Q: What does DD-r²SCAN give for Ni on Ga's site in zinc-blende GaP (F-43m) (in its lowest form at each charge) (remark: the spin is unsure; not checked against measurements)?
A: The relaxation volume ΔV_rel of the 0 charge state is -6.1 Å³, the biaxial strain coefficient of the formation energy, (001) plane, tensile strain positive, charge state q = 0 is 39 meV/% and the dE_f/dε (uniaxial stress ∥ [110], tensile ε > 0, q = 0) is 19 meV/%.

Task: estimate the DD-r²SCAN result for Sr_Hf–Sr_Hf in hafnium(IV) oxide (Pca21, orthorhombic) (lowest-energy configuration for each charge state) (remark: not checked against measurements).
Answer: relaxation volume for q = -2, E_F at the VBM 29.3 Å³, relaxation volume in charge state -2 with the Fermi level at the conduction band minimum 25.7 Å³, dΔE_f/dε for (001) in-plane biaxial strain (positive in tension), q = -2, ε_F = 0 at the VBM -525 meV/% and dE^f/dε under [100] uniaxial tension, charge state -2, E_F = E_V -75 meV/%